At the r2SCAN+rVV10 level, an m-Hf0.5Zr0.5O2 (110) slab in vacuum (P21/c, 16 cation layers) (alternating Hf and Zr planes, bare surfaces) (remark: not checked against measurements) shows a mean cation Bader charge in cation layer 7 (counted from the face with the higher vacuum level) of 2.66 e, a mean cation Bader charge in cation layer 8 (counted from the face with the higher vacuum level) of 2.66 e, a mean cation Bader charge in cation layer 9 (counted from the face with the higher vacuum level) of 2.66 e, a mean cation Bader charge in cation layer 10 (counted from the face with the higher vacuum level) of 2.66 e, a mean cation Bader charge in cation layer 11 (counted from the face with the higher vacuum level) of 2.66 e and a mean cation Bader charge in cation layer 12 (counted from the face with the higher vacuum level) of 2.66 e.